Calculated properties

ordered Sc$_{0.5}$Al$_{0.5}$N [R$\bar{3}$m] by PBE => lowest optical phonon frequency at Γ (imaginary shown as negative) 205.2 cm-1, one-third of the trace of the high-frequency dielectric tensor 8.042
cubic CdS [F$\bar{4}$3m], -2% biaxial strain in the (001) plane by PBE => energy relative to the unstrained structure 3.519 meV atom⁻¹, mean biaxial stress (tension positive) -0.992 GPa
trigonal Te [P3221], -1% uniaxial strain along [1-100] by SevenNet-0+D3(BJ) (machine-learned potential) (remark: doubtful: this method may have relaxed the cell to another structure than the given one) => energy relative to the unstrained structure 0.057 meV atom⁻¹, axial stress under uniaxial loading (tensile positive) -0.053 GPa
InGaSb2 [P3m1], +2% biaxial strain in the (0001) plane by CHGNet 0.3.0 (machine-learned potential) => energy relative to the unstrained structure 2.632 meV atom⁻¹, mean biaxial stress (tension positive) 0.622 GPa